{"compound": "K2CuP3S9", "space_group": "P21/c", "method": "r2SCAN+rVV10", "gap slope with pressure [meV/GPa]": -84.6, "calculated gap slope with log volume [eV]": 1.49, "calculated least direct gap slope with log volume [eV]": 1.48, "hydrostatic bulk modulus [GPa]": 17.7}
{"compound": "FePtAs6", "space_group": "C2/m", "method": "r²SCAN", "mean Bader basin volume (Fe) [Å³]": 11.3, "mean Bader basin volume (Pt) [Å³]": 19.9, "mean Bader basin volume (As) [Å³]": 19.4}
{"compound": "NaSiP", "space_group": "Cmcm", "method": "HSE", "calculated band gap [eV]": 0.00}
{"compound": "Sr2CuAl2", "space_group": "Immm", "method": "r²SCAN", "field gradient Vzz (Sr) [×10²¹ V/m²]": 3.82, "field gradient's asymmetry (Sr)": 0.83, "quadrupole coupling size (Sr) [MHz]": 28.1, "highest NQR line (Sr) [MHz]": 4.42, "field gradient Vzz (Cu) [×10²¹ V/m²]": 2.08, "field gradient's asymmetry (Cu)": 0.81}